First-principles data

With HSE06, we obtain for Ti_Nb in hexagonal HfNbCS (space group P-6m2) (1/8 substitution) an energy of substitution of -0.87 eV. With r²SCAN+rVV10, we obtain for a CaIrO3-type NaCoF3(110) slab (slab thickness = 5.7 Å) (remark: doubtful: it includes the strain energy of another functional's geometry) an E_surf of 0.74 J/m^2.